| compound | symmetry | system | method | E_form [eV atom⁻¹] |
|---|---|---|---|---|
| Ta₃VP₄ | P6₃/mmc | no spin | r²SCAN | -0.96 |